DFT results

Crystal; Case; Functional; Remark; Result
amorphous TiSi2O6 network; reaction Ti-O + H2O → Ti-OH + H-O of one molecule with one Ti-O bond, at one 1.8 Å bond picked as typical, with the attacked Ti bonded to 5 O, and the leaving O to 1 Si and 1 Ti at an angle of 123° to the bond; PBE0-D3(BJ) on r2SCAN+rVV10 geometries; "a learned potential made the glass; the attacked bond doesn't fully break; a higher saddle may lie on the way"; calculated transition-state band gap at Γ 5.43 eV
clean amorphous HfO2 surface; "etch step *HfBr2 + HBr(g) → *HfBr2-Br + H (on 1 O) (HBr splitting its H-Br bond; once the site has reacted with 2 HBr), 1.19 nm² cell"; HSE06-D3(BJ)//r2SCAN+rVV10; "not checked against measurements; one patch of a glass that a learned potential made; other bonds change too; the product isn't quite the equation's"; reaction energy from the separated reactants to the product -1.97 eV